Calculated properties

According to optB88-vdW//r2SCAN+rVV10, the reaction Co(CO)2* + H2 → CoH(CO)2* + H* (with that H on an atom that held the fragment) on TiN(111), with a full layer of O in the places of the next N, and H on one O in three, carrying the product of O-H* + CoCp(CO)2 → O-Co(CO)2* + CpH (A = 0.93 nm² per cell) (remark: not checked against measurements; includes a rearrangement of the surface; the precursor's own reaction is doubtful) has an activation barrier from the adsorbed state of 0.65 eV.
At the transition-state theory on r2SCAN+rVV10 level, the reaction HfCl4 → HfCl3* + Cl* at a full inhibitor layer of butylsilane (bound by SiH3(nBu) → SiC4H11* + ½ H2; 4.7 per nm²) on bare tungsten(110) (cell footprint 1.48 nm², gas pressure set to 10 Pa) (remark: not checked against measurements; from a constrained structure, not a true saddle; other bonds change too; the product can fall back, so it assumes a further step that takes 1 s; the top may be a constrained point on the way into the layer; with estimated vibrations) shows a log₁₀ of the net reaction rate per surface site (s⁻¹) at 150 °C, side reactions ignored of -16.8, a log₁₀ of the net reaction rate per surface site (s⁻¹) at 250 °C, side reactions ignored of -16.2 and a log₁₀ of the net reaction rate per surface site (s⁻¹) at 350 °C, side reactions ignored of -15.8.